Computed values

Q: What does r2SCAN+rVV10 give for the reaction Si-CH3 + H2 → Si-H + CH4 of one molecule with one Si-CH3 bond in organosilicate glass (SiCOH) with two methyl groups to three Si (modelled as Si27C18O45H54) (at one 1.84 Å bond picked for a low product, with the attacked Si bonded to 3 O and 1 C, and the leaving C to 3 H and 1 Si at angles of 107°, 112° and 113° to the bond) (remark: not checked against measurements; the glass is a bond-switching model)?
A: The energy of the pre-reaction complex relative to the gas-phase molecule and the bare glass is 0.00 eV.

Q: What does r2SCAN+rVV10 give for the reaction Si-CH3 + HCl → Si-Cl + CH4 of one molecule with one Si-CH3 bond in carbon-doped oxide (SiCOH) with one CH3 for every three Si (amorphous Si30C10O55H30 model) (at a typical Si–C linkage of 1.83 Å, target Si bonded to 3 O and 1 C, leaving C to 3 H and 1 Si, with Si–C–X angles of 110°, 110° and 112°) (remark: not checked against measurements; the glass is a bond-switching model)?
A: The energy of the pre-reaction complex relative to the gas-phase molecule and the bare glass is -0.12 eV.

Task: estimate the rev-vdW-DF2 on r2SCAN+rVV10 geometries result for the reaction Si-O + H2O → Si-OH + H-O of one molecule with one Si-O bond in amorphous SiO2 (low density) (attack on Si bonded to 4 O, cleaving one typical 1.61 Å bond to O that bridges 2 Si at 146°) (remark: not checked against measurements; the glass is a bond-switching model).
Answer: energy of the pre-reaction complex relative to the gas-phase molecule and the bare glass -0.37 eV

Q: What does r2SCAN+rVV10 give for the reaction Si-N + H2 → Si-H + H-N of one molecule with one Si-N bond in amorphous SiN:H containing 20 at.% hydrogen (modeled as Si44N62H26) (representative scissile bond of 1.71 Å, attacked Si center 4-fold coordinated by N, departing N 3-fold by Si, angled 111° and 131° from that bond) (remark: not checked against measurements; the glass is a bond-switching model)?
A: The energy of the pre-reaction complex relative to the gas-phase molecule and the bare glass is 0.40 eV.